DFT results

crystal & space group & case & theory & ε_s \\
\hline
PtCs2Cl2Br2 & #25 & -1% biaxial strain parallel to (001) & r2SCAN & 5 \\
Al2Ga2Ca2Se3S5 & #1 & - & r2SCAN & 9 \\